Compound & Case & Functional & Remark & Result \\
\hline
bare Ru(0001) & surface Ru atom (bonded to 9 Ru, and to C of the adsorbate; level with the adsorbate-free surface's top heavy atom; one of 3 alike) beside the adsorbed product of the step Ru(dmbd)(CO)3 → Ru(dmbd)(CO)2* + CO* (dmbd = 2,3-dimethylbutadiene), coverage 0.99 per nm² & r2SCAN ΔSCF on r2SCAN+rVV10 geometries & its lab check passed, but had no case like this; the product may have lower forms & Ru 3d5/2 binding energy (referenced to the Fermi level, calibrated to one measured line) 279.59 eV; ruthenium 3d5/2 core-electron binding energy shift (ΔCEBE) from the same level in the substrate -0.40 eV; initial-state contribution to the substrate-referenced ruthenium 3d5/2 binding-energy shift -0.34 eV; Ru 3d5/2 core-level shift from the substrate line (final-state part only) -0.06 eV \\
clean (110) surface of RuAl & Ru atom (bonded to 7 C, and to 2 Al of the surface) of intact adsorbed tricarbonyl(2,3-dimethylbutadiene)ruthenium, coverage 1.00 per nm² & RPBE ΔSCF on r2SCAN+rVV10 geometries & its lab check passed, but had no case like this; its calibration, in a metal, may not carry over; at best metastable, as a reacted form is lower; less sure for a transition metal in a compound & Ru 3d5/2 binding energy (referenced to the Fermi level, calibrated to one measured line) 280.27 eV \\